Simulation summary

Task: estimate the r²SCAN+rVV10 result for the reaction Ru(tmm)(CO)3 → Ru(tmm)(CO)2* + CO* (Ru(tmm)(CO)3 = tricarbonyl(trimethylenemethane)ruthenium) at a full inhibitor layer of 1-octanethiol (bound by OctSH → C8H17S* + ½ H2; 6.1 per nm²), less one molecule per cell, on bare Cu(111) (1.48 nm² cell) (remark: not checked against measurements; the inhibitors move aside, over an unknown barrier).
Answer: energy of the adsorbed products relative to the separated reactants 2.13 eV

Q: What does r²SCAN+rVV10 give for hydroxylated wurtzite ZnO(0001) with 5.6 bridging OH per nm², after replacing 0.9 OH per nm² by Br (1.08 nm² cell) (remark: a rebuilt layer, which a real surface needn't reach; from a provisional projection; the polar slab has an unscreened field)?
A: The initial-state average ICOHP of the back bonds to O left unbroken, for surface Zn that gains 1 added Br neighbours is -1.95 eV and the ⟨ICOHP⟩ of intact Zn–O backbonds, after modification, surface Zn with 1 added Br is -2.09 eV.

Task: estimate the detailed balance with unit sticking on optB88-vdW//rev-vdW-DF2 result for HF adsorbed on the Al-terminated (110) surface of γ-TiAl (remark: the same calculation in rev-vdW-DF2 missed its lab check on binding energies; some starts fell apart, so it may be short-lived).
Answer: log10 of the desorption rate constant in s⁻¹ at 200 °C 11.0, log10 of the desorption rate constant in s⁻¹ at 300 °C 11.4 and log10 of the desorption rate constant in s⁻¹ at 400 °C 11.6

Task: estimate the DFT (r2SCAN) result for an O atom (bonded to 4 In; 3.72 Å from the defect) (the higher in coupling of 2 such) at interstitial H (charge -1; as a hydroxyl; nearest metals In at 2.7 Å, In at 2.7 Å, Ga at 2.9 Å, In at 3.0 Å and In at 3.0 Å) in In-Ga-O in the amorphous phase (In:Ga at. ratio 1:1) (remark: such values missed their lab check; a learned potential made the glass; metals trap two of the electrons, and in HSE06 such forms are almost never as stable as charge +1).
Answer: ¹⁷O quadrupolar coupling constant C_Q -1.15 MHz and electric field gradient asymmetry parameter 0.60

Task: estimate the B2GP-PLYP-D3(BJ)//ωB97X-D3(BJ) result for Cl-atom loss on electron ionization of gaseous HfCl4(CO) (products: HfCl3(CO)⁺ + Cl + 2 e⁻) (remark: not checked against measurements).
Answer: thermodynamic energy threshold E_thr at 0 K 11.80 eV

Task: estimate the rev-vdW-DF2//r²SCAN+rVV10 result for the reaction O-H* + RuO4 → O-RuO3(OH)* on dried a-SiO2 substrate with strained Si exposed at the surface and free OH at 1.4 groups/nm² (1.45 nm² cell) (remark: r2SCAN+rVV10 missed its lab check on barriers; one patch of a glass that a learned potential made; the slab has a lower form).
Answer: Ea from the adsorbed state 1.37 eV and ΔETS (vs. separated reactants) 0.73 eV

Task: estimate the HSE06 on r²SCAN geometries result for an O atom (bonded to 1 In, 1 Ga and 2 Zn; 3.25 Å from the defect) at interstitial H (charge -1; as H on metal; nearest metals In at 1.9 Å, In at 1.9 Å, Zn at 2.9 Å, Ga at 3.1 Å and Zn at 3.7 Å) in amorphous InGaZnO4 cooled from the melt at 270 K/ps (remark: such values missed their lab check; a learned potential made the glass; usually not the lowest form at this charge).
Answer: ¹⁷O quadrupolar coupling constant C_Q 2.79 MHz

Q: What does RPBE//rev-vdW-DF2 give for CCH2CHC/Ru(0001) (remark: the same calculation in rev-vdW-DF2 missed its lab check)?
A: The energy of formation from CH4(g) and H2(g) is 4.62 eV.

Q: What does transition-state theory on HSE06-D3(BJ)//r²SCAN+rVV10 give for the ligand transfer O* + NbF5 → O-NbF4* + F*, which hands F to a top Ti atom (originally bonded to 5 O) on clean anatase TiO2(101) (1.55 nm² cell) (remark: not checked against measurements; a higher saddle may lie on the way)?
A: The log10 of the unimolecular rate constant in s⁻¹ at 150 °C, adsorbed state to transition state is 8.1, the log10 of the unimolecular rate constant in s⁻¹ at 250 °C, adsorbed state to transition state is 8.9 and the log10 of the unimolecular rate constant in s⁻¹ at 350 °C, adsorbed state to transition state is 9.5.

Task: estimate the harmonic transition-state theory on RPBE//rev-vdW-DF2 result for the elementary step CH2C(O)CHCHCHCHCH* + * → CH2C(O)CHCHCH* + C2H2* on Mo(110).
Answer: log₁₀ of the forward rate constant kf (s⁻¹) at 200 °C 4.3, log₁₀ of the forward rate constant kf (s⁻¹) at 300 °C 5.8, log₁₀ of the forward rate constant kf (s⁻¹) at 400 °C 6.9 and common logarithm of the rate constant of the back reaction in s⁻¹ per site, at 300 °C and unit coverages -3.0

Q: What does harmonic transition-state theory on RPBE//rev-vdW-DF2 give for the reaction NH2CH2CH2NH2* → NH2CH2CH2NH* + H* on Al/Ni-terminated NiAl(110)?
A: The log₁₀ of the forward rate constant kf (s⁻¹) at 200 °C is 4.3, the log₁₀ of the forward rate constant kf (s⁻¹) at 300 °C is 5.8, the log₁₀ of the forward rate constant kf (s⁻¹) at 400 °C is 6.8, the common logarithm of the rate constant of the back reaction in s⁻¹ per site, at 300 °C and unit coverages is 6.7 and the log10 of the reactive uptake coefficient per gas-surface collision at T = 300 °C is -8.2.

Q: What does harmonic transition-state theory on optB88-vdW//rev-vdW-DF2 give for the reaction Mo(NH2)Cp2* → MoCp2(NH)* + H* on Mo/N-terminated β-Mo2N(001) (remark: the same calculation in rev-vdW-DF2 missed its lab check on barriers)?
A: The log₁₀ of the forward rate constant kf (s⁻¹) at 200 °C is 2.4, the log₁₀ of the forward rate constant kf (s⁻¹) at 300 °C is 4.3 and the log₁₀ of the forward rate constant kf (s⁻¹) at 400 °C is 5.6.